{"formula": "BaCuSO", "sg": "#47", "case": "uniaxially strained by -0.75% along [001]", "xc": "LDA", "computed band gap [eV]": 0.00}